Simulation summary

formula	method	volume change per dissolved impurity atom [Å³]
Y dissolved in Al at 500 K	r2SCAN	18.1